Simulation summary

crystal, space group, case, method, remark, E_surf [J/m²]
tetragonal Co₂PdNi₂(110) surface, I4/mmm, 3.6 Å slab, HSE06, doubtful: it includes the strain energy of another functional's geometry, 1.47